Simulation summary

Within PET-OMat-S (machine-learned potential), As replacing Ta in LiNbO3-type LiTaO<sub>3</sub> (1 in 8) is found to have a substitution energy of 6.7 eV.

Within HSE06, Sn replacing Si (site 13 of 13) in Ge<sub>2</sub>Si<sub>13</sub>C (Cm, #8) (1 in 39) (remark: doubtful: it includes the strain energy of another functional's geometry) is found to have a substitution energy of 0.6 eV.

Within LDA, Ga replacing Ge in Cu<sub>2</sub>CdGeSe<sub>2</sub>Te<sub>2</sub> (C2, #5) (1 in 4) (remark: doubtful: it includes the strain energy of another functional's geometry) is found to have a substitution energy of -0.7 eV.

P substituting for As in Tl2CuAsO4 (P21) (1 in 4) was studied in vdW-DF2 (remark: doubtful: it includes the strain energy of another functional's geometry), where its substitution energy equals -3.9 eV.

Within SevenNet-0 (machine-learned potential), F replacing O (next to 2 Nb) in tetragonal perovskite KNbO<sub>3</sub> (1 in 24) is found to have a substitution energy of -1.0 eV.

Cd replacing Mn in CsMnTe<sub>2</sub> (P-1, #2) (1 in 8) was studied in r2SCAN+rVV10 (remark: doubtful: it includes the strain energy of another functional's geometry), where its substitution energy equals 0.8 eV.

Within PBEsol, Pd replacing Ag (next to 12 Ag) in Ag<sub>3</sub>Cu<sub>2</sub> (P4/mmm, #123) (1 in 24) is found to have a substitution energy of -0.2 eV.

Within SG4, Mg substituting for Mo (12-fold site) in Mo3B2 (P4/mbm) (1 in 18) (remark: doubtful) is found to have a substitution energy of 0.5 eV.

As substituting for Si (next to 1 Mo, 5 Si and 4 W) in HfW2MoSi8 (Fmmm) (1 in 16) was studied in HSE06 (remark: doubtful: it includes the strain energy of another functional's geometry), where its substitution energy equals 0.6 eV.

N substituting for B in AlB2-type ScB2 (P6/mmm) (1 in 16) was studied in PBEsol, where its substitution energy equals 0.3 eV.

Ga replacing Al (next to 3 Al, 8 Ru and 3 Ti) in Ti<sub>2</sub>Ru<sub>4</sub>PtAl<sub>3</sub> (Cm, #8) (1 in 9) was studied in r2SCAN+SOC (remark: doubtful: it includes the strain energy of another functional's geometry), where its substitution energy equals 0.7 eV.

Rh substituting for Hf (10-fold site) in Hf3Te2 (I4/mmm) (1 in 15) was studied in r2SCAN+D3(BJ), where its substitution energy equals 0.6 eV.

Within SevenNet-0 (machine-learned potential), S replacing F (site 1 of 2) in Ba<sub>2</sub>CdSe<sub>2</sub>F<sub>2</sub> (P-4m2, #115) (1 in 8) is found to have a substitution energy of 5.3 eV.

Within r2SCAN, Mg replacing Sn in La<sub>6</sub>SnBi (P4/mmm, #123) (1 in 4) is found to have a substitution energy of 2.2 eV.

Within HSE06, Sb substituting for Zn (site 4 of 4) in HgZn2Te3 (Pm) (1 in 8) (remark: doubtful) is found to have a substitution energy of 3.0 eV.

Within rMS-RPBEl, Mn replacing Mg in MgLa<sub>2</sub>N<sub>2</sub> (I4/mmm, #139) (1 in 5) (remark: doubtful: it includes the strain energy of another functional's geometry) is found to have a substitution energy of -0.1 eV.

In replacing Cd (site 2 of 2) in Mg<sub>3</sub>Cd<sub>3</sub>Zn<sub>2</sub>Se<sub>8</sub> (P-4, #81) (1 in 6) was studied in optB88-vdW (remark: doubtful: it includes the strain energy of another functional's geometry), where its substitution energy equals 0.9 eV.

Within r2SCAN, In substituting for Zn in RuZn6 (Fm-3m) (1 in 24) is found to have a substitution energy of 0.7 eV.

Pt replacing B (site 2 of 4) in beta-B<sub>3</sub>Si (1 in 24) was studied in GAM (remark: doubtful: it includes the strain energy of another functional's geometry), where its substitution energy equals 4.1 eV.

Within vdW-DF-C09, Si replacing Al (next to 2 Al and 6 Au) in La<sub>2</sub>Au<sub>7</sub>Al<sub>3</sub> (P2/m, #10) (1 in 6) (remark: doubtful: it includes the strain energy of another functional's geometry) is found to have a substitution energy of 0.6 eV.

In replacing Ti in Ti<sub>4</sub>O<sub>5</sub> (I4/m, #87) (1 in 16) was studied in HSE06, where its substitution energy equals 4.5 eV.

Sc substituting for Nb in VNb2TaO8 (P2/m) (1 in 4) was studied in r2SCAN, where its substitution energy equals -3.5 eV.

As replacing O in LaYO<sub>3</sub> (P-6m2, #187) (1 in 18) was studied in r2SCAN+D3(BJ), where its substitution energy equals 7.2 eV.

O substituting for S (site 2 of 3) in Sc6SeS5 (C2/m) (1 in 20) was studied in HSE06 (remark: doubtful: the cell isn't fully relaxed), where its substitution energy equals -0.7 eV.